h-ScN, uniaxial [0001] strain of -3%, laterally clamped by revPBE+D3(BJ)-ATM -> lowest optical phonon at the zone centre (negative if imaginary) 286.6 cm⁻¹
wurtzite SiGe (P63mc), -1.2% uniaxial strain along [11-20] by PET-OMAD-S (machine-learned potential) -> lowest optical phonon at the zone centre (negative if imaginary) 66.91 cm⁻¹
2H-Ge by GFN1-xTB (tight binding) -> lowest optical phonon at the zone centre (negative if imaginary) 48.44 cm⁻¹
Ge1 Mg1 N4 Sn2 (I$\bar{4}$) by PET-MAD-S 1.6 (machine-learned potential) -> lowest optical phonon at the zone centre (negative if imaginary) 66.97 cm⁻¹
Hf3 S5 Te1, 2D form, +1.5% in-plane biaxial strain by GGA-PBE -> lowest optical phonon at the zone centre (negative if imaginary) 51.71 cm⁻¹
Ge1 La2 (P6$_{3}$/mmc) by GGA-PBE -> lowest optical phonon at the zone centre (negative if imaginary) 49.59 cm⁻¹
Pt1 W1 (P4/mmm), -1.5% [110] uniaxial strain by EAM (force field) -> lowest optical phonon at the zone centre (negative if imaginary) 74.95 cm⁻¹
YAlN2 (P-3m1) by GGA-PBEsol -> lowest optical phonon at the zone centre (negative if imaginary) 93.47 cm⁻¹
NiAs-type MoN, +1% [0001] uniaxial strain by GGA-PBEsol -> lowest optical phonon at the zone centre (negative if imaginary) 117.2 cm⁻¹
Ge3 Si5 (P$\bar{4}$3m), -1.5% [110] uniaxial strain by r²SCAN -> lowest optical phonon at the zone centre (negative if imaginary) 106.3 cm⁻¹
Al1 Au2 Sn1 (P$\bar{6}$m2) by revPBE -> lowest optical phonon at the zone centre (negative if imaginary) 44.78 cm⁻¹
Ba1 Hf1 Ir6 Si4 (P6/mmm) by MACE-MPA-0 (machine-learned potential) -> lowest optical phonon at the zone centre (negative if imaginary) -72.91 cm⁻¹
Pt1 Si1 V6 (Pm$\bar{3}$), -1.5% (001) biaxial strain by PET-OMat-S (machine-learned potential) -> lowest optical phonon at the zone centre (negative if imaginary) 131.5 cm⁻¹
Cs1 K1 Se1 (F$\bar{4}$3m) by GGA-PBEsol -> lowest optical phonon at the zone centre (negative if imaginary) 85.57 cm⁻¹, mean electronic relative permittivity 3.530
Al1 Ga1 P1 Sb1 (Pmm2), constrained to the GaAlAsSb lattice by GGA-PBE -> lowest optical phonon at the zone centre (negative if imaginary) 80.75 cm⁻¹
As2 Bi2 Ga1 In3 (P$\bar{4}$m2) by GGA-PBE -> lowest optical phonon at the zone centre (negative if imaginary) 24.30 cm⁻¹
Cd1 F4 Zn1 (I4$_{1}$/a) by PET-OMat-S (machine-learned potential) -> lowest optical phonon at the zone centre (negative if imaginary) 62.85 cm⁻¹
In1 Te1 (C2/m) by PET-OMat-S+D3(BJ) (machine-learned potential) -> lowest optical phonon at the zone centre (negative if imaginary) 44.21 cm⁻¹
LaScPb (I4/mmm) by r²SCAN -> lowest optical phonon at the zone centre (negative if imaginary) 54.98 cm⁻¹
Mg1 O6 Si2 Zn1 (R3) by GGA-PBEsol -> lowest optical phonon at the zone centre (negative if imaginary) 150.1 cm⁻¹
Ba1 O6 Sr1 Zr2 (I$\bar{4}$2m) by SevenNet-l3i5 (machine-learned potential) -> lowest optical phonon at the zone centre (negative if imaginary) -63.51 cm⁻¹
S2 Zr1, 2D form, +1.5% in-plane biaxial strain by GGA-PBEsol -> lowest optical phonon at the zone centre (negative if imaginary) 63.89 cm⁻¹
rutile TiO$_{2}$ (P4$_{2}$/mnm), +0.75% (001) biaxial strain by GFN1-xTB (tight binding) -> lowest optical phonon at the zone centre (negative if imaginary) -173.1 cm⁻¹
N1 Zr1 (P6$_{3}$/mmc), +1.5% (10$\bar{1}$0) biaxial strain by GGA-PBE -> lowest optical phonon at the zone centre (negative if imaginary) 156.8 cm⁻¹